Simulation summary

## FeNi5Au2N2 (I4/mmm, No. 139)
DFT-PBEsol results
volume: 10.9 Å³/atom